Q: What does r²SCAN+rVV10 with HSE06 band edges give for oxygen-site chlorine (Cl_O) in C₆H₄Ag₂N₂O₅ (space group P2₁/c) (4e (0.18, 0.52, 0.25), μ_i from equilibrium with the host's decomposition phases) (remark: further charges may be stable)?
A: The formation energy (E_F = E_g/2) is 1.09 eV.

Q: What does r²SCAN with HSE06 band edges give for La on Ba's site in Ba3Sn2O7 (space group I4/mmm) (site 4e at 0 0 0.19, in the growth that favours it most) (remark: further charges may be stable)?
A: The formation energy (E_F = E_g/2) is -0.82 eV.

Q: What does r²SCAN with HSE06 band edges give for zirconium-site carbon (C_Zr) in hafnium zirconate (HfZrO₄) (space group Cmmm) (at the defect's most favorable μ limit)?
A: The formation energy (E_F = E_g/2) is 2.51 eV.

Q: What does r²SCAN with HSE06 band edges give for a copper interstitial defect (Cuᵢ) in ReO3-type uranyl oxide (μ_i fixed by the host's decomposition phases) (remark: further charges may be stable; The perfect crystal gains by a distortion that a defect or a carrier set off in another calculation, so it is probably unstable at 0 K, and these numbers are for the undistorted form)?
A: The formation energy (E_F = E_g/2) is -0.14 eV.

Q: What does r²SCAN with HSE06 band edges give for arsenic-site molybdenum (Mo_As) in cadmium orthoarsenate (Cd₃(AsO₄)₂) (space group P2₁/c) (Wyckoff site 4e at 0.39, 0.09, 0.19, growth conditions giving the lowest defect formation energy) (remark: further charges may be stable)?
A: The formation energy (E_F = E_g/2) is -0.71 eV.

Q: What does r²SCAN with HSE06 band edges give for Zn on Li's site in Li2W2O7 (space group P-1) (site 2i at 0.14 0.5 0.77, in the growth that favours it most) (remark: further charges may be stable)?
A: The formation energy (E_F = E_g/2) is -0.56 eV.

Q: What does r²SCAN with HSE06 band edges give for bismuth-site lead (Pb_Bi) in Bi₆SeO₁₂ (space group R3̄) (μ_i fixed by the host's decomposition phases)?
A: The formation energy (E_F = E_g/2) is 0.25 eV.

Task: estimate the r²SCAN with HSE06 band edges result for beryllium-site manganese (Mn_Be) in beryllium telluride (BeTe) (space group F4̄3m) (at the defect's most favorable μ limit).
Answer: formation energy (E_F = E_g/2) 0.60 eV

Task: estimate the r²SCAN with HSE06 band edges result for barium-site lanthanum (La_Ba) in BaW₂TeO₉ (space group P2₁) (at the defect's most favorable μ limit) (remark: further charges may be stable).
Answer: formation energy (E_F = E_g/2) 0.35 eV

Q: What does r²SCAN with HSE06 band edges give for Mg on Ga's site in Ga2Si2O7 (space group P21/c) (in the growth that favours it most)?
A: The formation energy (E_F = E_g/2) is 0.48 eV.

Task: estimate the r²SCAN with HSE06 band edges result for a native hafnium interstitial (Hfᵢ) in Ba₃Hf₂O₇ (space group I4/mmm) (at the defect's most favorable μ limit).
Answer: formation energy (E_F = E_g/2) 0.89 eV

Task: estimate the r²SCAN with HSE06 band edges result for niobium-site tungsten (W_Nb) in fergusonite yttrium orthoniobate (space group C2/c) (at the defect's most favorable μ limit).
Answer: formation energy (E_F = E_g/2) -1.04 eV

Task: estimate the r²SCAN with HSE06 band edges result for barium-site lanthanum (La_Ba) in monoclinic Ba₂BiSbO₆ (at the defect's most favorable μ limit).
Answer: formation energy (E_F = E_g/2) 0.80 eV

Q: What does r²SCAN with HSE06 band edges give for interstitial H in Ba2In2O5 (space group Ima2) (in the growth that favours it most)?
A: The formation energy (E_F = E_g/2) is 0.08 eV.

Task: estimate the r²SCAN with HSE06 band edges result for antimony-site tungsten (W_Sb) in ScGeSbO₆ (space group P4₂nm) (at the defect's most favorable μ limit).
Answer: formation energy (E_F = E_g/2) -0.31 eV

Task: estimate the r²SCAN+rVV10 with HSE06 band edges result for palladium-site gadolinium (Gd_Pd) in palladium thiophosphate (Pd₃P₂S₈) (space group P3̄m1) (at the defect's most favorable μ limit).
Answer: formation energy (E_F = E_g/2) 1.72 eV

Task: estimate the r²SCAN with HSE06 band edges result for a native barium interstitial (Baᵢ) in barium pentatitanate (BaTi₅O₁₁) (space group P2₁/c) (at the defect's most favorable μ limit).
Answer: formation energy (E_F = E_g/2) 2.28 eV

Task: estimate the r²SCAN with HSE06 band edges result for gallium-site manganese (Mn_Ga) in Lu₅GaS₉ (space group P1̄) (at the defect's most favorable μ limit).
Answer: formation energy (E_F = E_g/2) 0.67 eV

Q: What does r²SCAN with HSE06 band edges give for a vanadium antisite on the zinc site in BiZn₂VO₆ (space group P1̄) (2i site, fractional coordinates 0.28, 0.39, 0.67, growth regime where this defect forms most readily)?
A: The formation energy (E_F = E_g/2) is -0.07 eV.

Task: estimate the r²SCAN with HSE06 band edges result for oxygen-site fluorine (F_O) in Ba₃In₂O₆ (space group I4/mmm) (Wyckoff site 4e at 0, 0, 0.3, growth conditions giving the lowest defect formation energy) (remark: further charges may be stable).
Answer: formation energy (E_F = E_g/2) -0.40 eV

Q: What does r²SCAN with HSE06 band edges give for a lanthanum antisite on the tungsten site (La_W) in La₆WO₁₂ (space group R3̄) (at the defect's most favorable μ limit) (remark: further charges may be stable)?
A: The formation energy (E_F = E_g/2) is -0.08 eV.

Task: estimate the r²SCAN with HSE06 band edges result for oxygen-site nitrogen (N_O) in yttrium ultraphosphate (YP₅O₁₄) (space group C2/c) (8f site at (0.24, 0.24, 0.64), most favorable growth conditions for the defect) (remark: further charges may be stable).
Answer: formation energy (E_F = E_g/2) 0.93 eV

Task: estimate the r²SCAN with HSE06 band edges result for zinc-site aluminum (Al_Zn) in orthorhombic zinc tantalate (at the defect's most favorable μ limit) (remark: further charges may be stable).
Answer: formation energy (E_F = E_g/2) -0.92 eV

Task: estimate the r²SCAN with HSE06 band edges result for nitrogen-site oxygen (O_N) in MgZrN₂ (space group I4₁/amd) (at the defect's most favorable μ limit) (remark: further charges may be stable).
Answer: formation energy (E_F = E_g/2) -0.42 eV

Task: estimate the r²SCAN with HSE06 band edges result for gallium-site gadolinium (Gd_Ga) in GaAl₄P₅ (space group Imm2) (at the defect's most favorable μ limit).
Answer: formation energy (E_F = E_g/2) 2.31 eV

Q: What does r²SCAN with HSE06 band edges give for Nb on U's site in Li4UO5 (space group I4/m) (in the growth that favours it most)?
A: The formation energy (E_F = E_g/2) is 0.60 eV.

Task: estimate the r²SCAN with HSE06 band edges result for titanium-site aluminum (Al_Ti) in hafnium titanate (HfTiO₄) (space group P2/c) (at the defect's most favorable μ limit).
Answer: formation energy (E_F = E_g/2) 0.50 eV

Q: What does r²SCAN with HSE06 band edges give for Ti on Nb's site in Ba3Nb2O2(PO4)4 (space group P-1) (in the growth that favours it most)?
A: The formation energy (E_F = E_g/2) is 0.76 eV.

Task: estimate the r²SCAN with HSE06 band edges result for indium-site zirconium (Zr_In) in CrVO4-type indium(III) phosphate (at the defect's most favorable μ limit) (remark: further charges may be stable).
Answer: formation energy (E_F = E_g/2) -0.25 eV

Task: estimate the r²SCAN with HSE06 band edges result for barium-site lanthanum (La_Ba) in barium calcium carbonate (BaCa(CO₃)₂) (space group P2₁/m) (at the defect's most favorable μ limit).
Answer: formation energy (E_F = E_g/2) 0.85 eV

Q: What does r²SCAN with HSE06 band edges give for K on Ba's site in Ba2DySbO6 (space group Fm-3m) (in the growth that favours it most) (remark: further charges may be stable)?
A: The formation energy (E_F = E_g/2) is -0.93 eV.

Q: What does r²SCAN with HSE06 band edges give for tungsten-site niobium (Nb_W) in strontium zinc tungstate (Sr₂ZnWO₆) (space group P2₁/c) (at the defect's most favorable μ limit) (remark: further charges may be stable; The perfect crystal gains by a distortion that a defect or a carrier set off in another calculation, so it is probably unstable at 0 K, and these numbers are for the undistorted form)?
A: The formation energy (E_F = E_g/2) is -0.01 eV.